First-principles data

We ran r²SCAN+rVV10 on NO/porous h-BN (one molecule, free-standing monolayer, one six-atom ring removed, one H on each of the 6 pore-edge atoms) (dissociated and chemisorbed) (remark: bonds of the sheet break open; the molecule pulls one of the sheet's atoms from its place; one such state, which may not be the lowest) and found that its theoretical gap between the filled and empty levels at Γ (in a periodic sheet of 72 atoms) is 2.27 eV.